Calculated properties

Formula & Space group & Functional & Formation energy per atom [eV per atom] \\
\hline
monoclinic Cs$_{2}$BiSb & P2$_{1}$/c & r2SCAN+rVV10 & -0.58 \\
monoclinic Ba$_{2}$BiTe & C2/m & r2SCAN+rVV10 & -1.46 \\